Computed values

titanium [P6/mmm, #191], (11-20)-oriented surface, film thickness 6.8 Å by PBEsol -> near-Fermi-level density of states (DOS, window half-width ≈ 0.2 eV) 1.892 states/eV per atom
Y2Al3As2, (001) film, about 14 Å thick (on the ordered crystal's own axes) by PBE -> near-Fermi-level density of states (DOS, window half-width ≈ 0.2 eV) 0.337 states/eV per atom
VW2CN2 [Amm2] by PBEsol -> near-Fermi-level density of states (DOS, window half-width ≈ 0.2 eV) 0.341 states/eV per atom
Cu3Al2, (001) surface slab, thickness ≈ 10 Å, indexed as {103} in the underlying tetragonal cell, Sn substituted for the outermost Al by PBEsol (remark: doubtful) -> near-Fermi-level density of states (DOS, window half-width ≈ 0.2 eV) 0.304 states/eV per atom
Al2NP [R-3m], (10-10) surface, 5.5 Å film by r2SCAN (remark: doubtful: the k-mesh, or the interpolation on it, may be too coarse) -> near-Fermi-level density of states (DOS, window half-width ≈ 0.2 eV) 0.209 states/eV per atom
CaPtGa [Pnma, #62], (010)-oriented surface, film thickness 4.4 Å by LDA (remark: doubtful) -> near-Fermi-level density of states (DOS, window half-width ≈ 0.2 eV) 0.357 states/eV per atom
thorium monoantimonide [Fm-3m, #225], (001)-oriented surface, film thickness 15.7 Å by PBEsol -> near-Fermi-level density of states (DOS, window half-width ≈ 0.2 eV) 0.670 states/eV per atom
elemental ruthenium, (0001) surface slab, thickness ~9 Å, Pd replacing the outermost Ru atoms by PBEsol -> near-Fermi-level density of states (DOS, window half-width ≈ 0.2 eV) 1.073 states/eV per atom